pair of bare W(110) and, as its reference, amorphous SiO₂ with 4.1 OH/nm², initial uptake of methoxo(methyl)bis(methylcyclopentadienyl)hafnium after the inhibitor acetylacetone (enol) (100 Pa; a full layer wherever it stays), precursor at 10 Pa by transition-state theory on r2SCAN+rVV10 (no better than guessing on published processes) (remark: this method missed its lab check on sticking probabilities; first steps on ideal surfaces, not a film's selectivity; one patch of a glass that a learned potential made; the reference surface relaxed to a lower form; the slab has a lower form; this approach missed its lab check on selectivity; uptake on W(110) may be too high) -> log10 of the ratio of the uptake rate on W(110) to that on SiO₂ at 150 °C -17.7, log10 of the ratio of the uptake rate on W(110) to that on SiO₂ at 250 °C -15.2, log10 of the ratio of the uptake rate on W(110) to that on SiO₂ at 350 °C -12.8